Calculated properties

According to HSE06 on r²SCAN+rVV10 geometries, tetragonal P42/nmc HfO2 with La and P substituting 9.38% and 9.38% of the cations, respectively (zero external stress, random alloy modelled by one Hf26La3P3O64 SQS) (remark: the same calculation in r2SCAN+rVV10 missed its lab check; the tetragonal cell is distorted, and is tetragonal only on average) has an energy above the monoclinic phase of -78.9 meV per formula unit.